First-principles data

Calculations on (C4H8O2)(Br2) (C2/m) with r2SCAN+rVV10 yield a formation energy from the elements of -0.31 eV per atom.

With DFT-r2SCAN, we obtain for NiMo (P4/mmm) a formation energy from the elements of 0.05 eV per atom.

With r2SCAN+rVV10, we obtain for InAu2Ag3Se4 (P21) a formation energy from the elements of -0.19 eV per atom.

With DFT-r2SCAN, we obtain for V7MgO8 (Fm-3m) a formation energy from the elements of -2.30 eV per atom.